| formula | symmetry | system | theory | remark | result |
|---|---|---|---|---|---|
| rhombohedral CaYPTe | R3m | - | r²SCAN+rVV10 | - | theoretical bandgap energy 0.71 eV |
| monoclinic Mg₂HfGeO₆ | P2₁/c | spin-restricted | DFT (r2SCAN) | - | ΔEf -2.87 eV atom⁻¹ |
| orthorhombic Nb₂Cu₂Si₂Sb | Pmmn | spin-restricted | r²SCAN+rVV10 | - | average volume per atom 15.7 Å³/atom |
| monoclinic MgCdGe₂P₄ | Pc | - | hybrid DFT (HSE06) | - | magnetic moment per atom 0.00 μ_B/atom |
| cubic Ta₆GeBi | F4₁32 | - | DFT (r2SCAN) | - | theoretical bandgap energy 0.00 eV |
| tetragonal CoPd₇Se₈ | P-4 | - | DFT (r2SCAN) | - | ρ_calc 7.54 g cm⁻³; decomposition energy ΔEd (compound minus competing phases) 37 meV per atom; E_coh 3.69 eV atom⁻¹; total density of states (TDOS) at EF 0.06 per eV per atom |
| tetragonal Cu₂ScAlCr₈S₁₆ | P-4m2 | - | DFT (r2SCAN) | - | incompressibility 95 GPa |
| Co9B | Cmcm | - | DFT (r2SCAN) | the magnetic order is undecided | largest local moment 2.09 μ_B; volume magnetization μ0M 1.83 T; unsigned degree of spin polarisation at EF 68 %; energy of the lowest non-ferromagnetic order relative to the ferromagnetic state 1 meV per magnetic atom |
| rhombohedral In₄C₄PH₁₂F₁₃ | R3m | - | DFT (r2SCAN) | - | magnetic moment per atom 0.00 μ_B/atom |
| tetragonal Ru₂WO₆ | P-42₁m | double counting: fixed, bands: pbesol, kelvin: 600 | PBEsol+DMFT at 600 K with a fixed double counting, paramagnetic | - | PM-state E_gap (DMFT) 0.0 eV; mass enhancement m*/m from DFT+DMFT 1.79; Sommerfeld parameter γ per f.u. in dynamical mean-field theory (DMFT) 21.2 mJ/(mol K²); max. long-lived local moment mz (DMFT, PM phase) 0.67 μ_B; largest unscreened (instantaneous) local moment along one axis within DMFT 1.52 μ_B |
| orthorhombic AgBi₂TaS₆ | Pmc2₁ | - | r²SCAN+rVV10 | - | average volume per atom 23.1 Å³/atom |
| tetragonal GaAl₂BN₄ | P4₂/mmc | - | DFT (r2SCAN) | - | ρ_calc 3.52 g cm⁻³; decomposition energy ΔEd (compound minus competing phases) 219 meV per atom; E_coh 5.53 eV atom⁻¹ |
| rhombohedral MgZr(SO₄)₃ | R3c | - | hybrid DFT (HSE06) | - | theoretical smallest valence-to-conduction band separation at the same k-point 5.96 eV |
| orthorhombic AlPS₄ | I222 | - | hybrid DFT (HSE06) | - | theoretical bandgap energy 3.55 eV |
| monoclinic MnSnVO₆ | P2₁/c | - | r²SCAN+U+rVV10 | the magnetic order is undecided | magnetic moment per atom 0.00 μ_B/atom |
| trigonal NiPd₂(01-11) slab | P-3m1 | - | r²SCAN+rVV10 | - | surface energy 1.91 J m⁻² |
| orthorhombic BaSrY₂S₅ | Pbam | - | DFT (r2SCAN) | - | ΔEf -2.43 eV atom⁻¹ |
| Ti3Ta3Mn6Ge5Si | Pm | - | DFT (r2SCAN) | - | ρ_calc 8.65 g cm⁻³; decomposition energy ΔEd (compound minus competing phases) 15 meV per atom; E_coh 5.01 eV atom⁻¹; total density of states (TDOS) at EF 0.37 per eV per atom |
| tetragonal Cd₂OTe | I-42d | - | DFT (r2SCAN) | - | ΔEf -0.79 eV atom⁻¹ |
| Mn3RuIr2Si3 | Amm2 | - | DFT (r2SCAN) | - | ρ_calc 9.75 g cm⁻³; decomposition energy ΔEd (compound minus competing phases) 32 meV per atom; E_coh 5.54 eV atom⁻¹; total density of states (TDOS) at EF 0.29 per eV per atom |
| orthorhombic Ca₃Si₂As₂S₁₀ | P2₁2₁2₁ | spin-restricted | DFT (r2SCAN) | - | average volume per atom 25.2 Å³/atom |
| AlN | - | - | hybrid DFT (HSE06) | - | magnetic moment per atom 0.00 μ_B/atom |
| tetragonal Mo₂CrB₂(110) slab | P4/mbm | spin-restricted | DFT-PBEsol | - | surface energy 3.73 J m⁻² |
| orthorhombic YbSc₂S₄ | Pnma | - | hybrid DFT (HSE06) | - | theoretical bandgap energy 0.87 eV |
| trigonal Ca₂MnAlSi₂(10-12) slab | P-3m1 | - | DFT (r2SCAN) | - | workfunction 3.11 eV |
| tetragonal BaRh₂Si₂ | I4/mmm | compare: structure | PBEsol against the same structure relaxed again | - | E − E_ref (PBEsol, ref: lower-energy structure in the trial report) 11 meV per atom |
| GaZr3N5 | C2/m | no spin | DFT (r2SCAN) | - | average volume per atom 13.0 Å³/atom |
| TaFeAl2 | P4/nmm | - | DFT (r2SCAN) | - | ρ_calc 8.03 g cm⁻³; decomposition energy ΔEd (compound minus competing phases) 183 meV per atom; E_coh 5.11 eV atom⁻¹; total density of states (TDOS) at EF 0.54 per eV per atom |
| triclinic Zn₃AlCrN₄ | P1 | - | DFT (r2SCAN) | - | average volume per atom 11.6 Å³/atom |
| rhombohedral Sn₂Sb | R-3m | start: HSE06 | G₀W₀@HSE06 with spin-orbit coupling | - | G₀W₀ margin of the topological class 0.30 eV |
| rhombohedral SrGe₄ | R-3m | - | r²SCAN with spin-orbit coupling | - | signed inversion gap at the r2SCAN level (positive if normal, negative if inverted) -0.23 eV |
| SrZrO3 | Imma | (010) surface | DFT (r2SCAN) | - | surface energy 1.23 J m⁻² |